Calculated properties

Task: estimate the transition-state theory with Eckart tunneling on PW6B95-D3(BJ)//ωB97X-D3(BJ) result for the gas-phase proton-transfer reaction SiCl(CH3)(OCH3)2 + CH3OH → SiCl(OCH3)3 + CH4 (remark: the same calculation in ωB97M-V missed its lab check on rates).
Answer: log₁₀ of the rate coefficient in cm³ molecule⁻¹ s⁻¹ at 100 °C in the high-pressure limit -37.0, log₁₀ of the rate coefficient in cm³ molecule⁻¹ s⁻¹ at 200 °C in the high-pressure limit -32.5, log₁₀ of the rate coefficient in cm³ molecule⁻¹ s⁻¹ at 300 °C in the high-pressure limit -29.5 and log₁₀ of the rate coefficient in cm³ molecule⁻¹ s⁻¹ at 400 °C in the high-pressure limit -27.3

Q: What does transition-state theory with Eckart tunneling on PW6B95-D3(BJ)//ωB97X-D3(BJ) give for the vapor-phase conversion of Ni(CH2CHCH2)2 and GeH4 into NiH(CH2CHCH2) and GeH3CH2CHCH2 by exchange of ligands (remark: not checked against measurements)?
A: The log₁₀ of the rate coefficient in cm³ molecule⁻¹ s⁻¹ at 100 °C in the high-pressure limit is -27.8, the log₁₀ of the rate coefficient in cm³ molecule⁻¹ s⁻¹ at 200 °C in the high-pressure limit is -23.5, the log₁₀ of the rate coefficient in cm³ molecule⁻¹ s⁻¹ at 300 °C in the high-pressure limit is -21.5 and the log₁₀ of the rate coefficient in cm³ molecule⁻¹ s⁻¹ at 400 °C in the high-pressure limit is -20.2.

Task: estimate the transition-state theory with Eckart tunneling on PBE0-D3(BJ)//ωB97X-D3(BJ) result for the gas-phase abstraction Sc(Me-amd)Cp2 + H → Sc(CH3NC(CH2)NCH3)Cp2 + H2 (Me-amd: N,N'-dimethylacetamidinate) (remark: not checked against measurements).
Answer: log₁₀ of the rate coefficient in cm³ molecule⁻¹ s⁻¹ at 100 °C in the high-pressure limit -13.7, log₁₀ of the rate coefficient in cm³ molecule⁻¹ s⁻¹ at 200 °C in the high-pressure limit -13.2, log₁₀ of the rate coefficient in cm³ molecule⁻¹ s⁻¹ at 300 °C in the high-pressure limit -12.8 and log₁₀ of the rate coefficient in cm³ molecule⁻¹ s⁻¹ at 400 °C in the high-pressure limit -12.5

Q: What does transition-state theory with Eckart tunneling on ωB97M-V//ωB97X-D3(BJ) give for Sc(N(CH3)2)3 + OH → Sc(CH3NCH2)(N(CH3)2)2 + H2O (gas-phase abstraction) (remark: not checked against measurements; in ωB97M-V at 300 °C it's limited by collisions, so only an upper bound; overstated, as the saddle lies below the reactants; the pair may be trapped as a complex)?
A: The log₁₀ of the rate coefficient in cm³ molecule⁻¹ s⁻¹ at 100 °C in the high-pressure limit is -9.3, the log₁₀ of the rate coefficient in cm³ molecule⁻¹ s⁻¹ at 200 °C in the high-pressure limit is -9.2, the log₁₀ of the rate coefficient in cm³ molecule⁻¹ s⁻¹ at 300 °C in the high-pressure limit is -9.2 and the log₁₀ of the rate coefficient in cm³ molecule⁻¹ s⁻¹ at 400 °C in the high-pressure limit is -9.1.

Task: estimate the transition-state theory with Eckart tunneling on PBE0-D3(BJ)//ωB97X-D3(BJ) result for the gas-phase ligand exchange HfF4 + SiH2I2 → HfF3I + SiH2FI (remark: not checked against measurements).
Answer: log₁₀ of the rate coefficient in cm³ molecule⁻¹ s⁻¹ at 100 °C in the high-pressure limit -19.7, log₁₀ of the rate coefficient in cm³ molecule⁻¹ s⁻¹ at 200 °C in the high-pressure limit -18.6, log₁₀ of the rate coefficient in cm³ molecule⁻¹ s⁻¹ at 300 °C in the high-pressure limit -17.9 and log₁₀ of the rate coefficient in cm³ molecule⁻¹ s⁻¹ at 400 °C in the high-pressure limit -17.4

Task: estimate the transition-state theory with Eckart tunneling on r2SCAN-D4//ωB97X-D3(BJ) result for the gas-phase ligand exchange Pt(acac)2 + SiH(CH3)3 → PtH(acac) + Si(CH3)3(OC(CH3)(CHC(CH3)(O))) (acac: acetylacetonate) (remark: not checked against measurements).
Answer: log₁₀ of the rate coefficient in cm³ molecule⁻¹ s⁻¹ at 100 °C in the high-pressure limit -28.0, log₁₀ of the rate coefficient in cm³ molecule⁻¹ s⁻¹ at 200 °C in the high-pressure limit -25.0, log₁₀ of the rate coefficient in cm³ molecule⁻¹ s⁻¹ at 300 °C in the high-pressure limit -23.1 and log₁₀ of the rate coefficient in cm³ molecule⁻¹ s⁻¹ at 400 °C in the high-pressure limit -21.7

Q: What does transition-state theory with Eckart tunneling on r2SCAN-D4//ωB97X-D3(BJ) give for the gas-phase ligand exchange Sn(CH3)4 + Si(CH3)3(N(CH3)2) → Sn(N(CH3)2)(CH3)3 + Si(CH3)4 (remark: not checked against measurements)?
A: The log₁₀ of the rate coefficient in cm³ molecule⁻¹ s⁻¹ at 100 °C in the high-pressure limit is -46.7, the log₁₀ of the rate coefficient in cm³ molecule⁻¹ s⁻¹ at 200 °C in the high-pressure limit is -40.5, the log₁₀ of the rate coefficient in cm³ molecule⁻¹ s⁻¹ at 300 °C in the high-pressure limit is -36.4 and the log₁₀ of the rate coefficient in cm³ molecule⁻¹ s⁻¹ at 400 °C in the high-pressure limit is -33.5.

Task: estimate the transition-state theory with Eckart tunneling on PBE0-D3(BJ)//ωB97X-D3(BJ) result for the vapor-phase conversion of WBr5 and SiH2I2 into WBr4I and SiH2BrI by exchange of ligands (remark: not checked against measurements; strong spin-orbit coupling is left out).
Answer: log₁₀ of the rate coefficient in cm³ molecule⁻¹ s⁻¹ at 100 °C in the high-pressure limit -22.7, log₁₀ of the rate coefficient in cm³ molecule⁻¹ s⁻¹ at 200 °C in the high-pressure limit -21.4, log₁₀ of the rate coefficient in cm³ molecule⁻¹ s⁻¹ at 300 °C in the high-pressure limit -20.5 and log₁₀ of the rate coefficient in cm³ molecule⁻¹ s⁻¹ at 400 °C in the high-pressure limit -19.9

Task: estimate the transition-state theory with Eckart tunneling on PBE0-D3(BJ)//ωB97X-D3(BJ) result for the oxidative addition reaction RuCl2(CO)2 + CH3CH2I → Ru(C2H5)Cl2I(CO)2 in the gas phase (remark: the same calculation in ωB97M-V missed its lab check on rates; may be far slower at low pressure; backside and radical paths weren't searched).
Answer: log₁₀ of the rate coefficient in cm³ molecule⁻¹ s⁻¹ at 100 °C in the high-pressure limit -21.2, log₁₀ of the rate coefficient in cm³ molecule⁻¹ s⁻¹ at 200 °C in the high-pressure limit -20.0, log₁₀ of the rate coefficient in cm³ molecule⁻¹ s⁻¹ at 300 °C in the high-pressure limit -19.2 and log₁₀ of the rate coefficient in cm³ molecule⁻¹ s⁻¹ at 400 °C in the high-pressure limit -18.6

Q: What does transition-state theory with Eckart tunneling on ωB97M-V//ωB97X-D3(BJ) give for the gas-phase proton-transfer reaction Ta(CH3O)Br4 + CH3OH → Ta(CH3O)2Br3 + HBr (remark: this method missed its lab check on rates; overstated, as the saddle lies below the reactants)?
A: The log₁₀ of the rate coefficient in cm³ molecule⁻¹ s⁻¹ at 100 °C in the high-pressure limit is -13.5, the log₁₀ of the rate coefficient in cm³ molecule⁻¹ s⁻¹ at 200 °C in the high-pressure limit is -13.8, the log₁₀ of the rate coefficient in cm³ molecule⁻¹ s⁻¹ at 300 °C in the high-pressure limit is -14.0 and the log₁₀ of the rate coefficient in cm³ molecule⁻¹ s⁻¹ at 400 °C in the high-pressure limit is -14.1.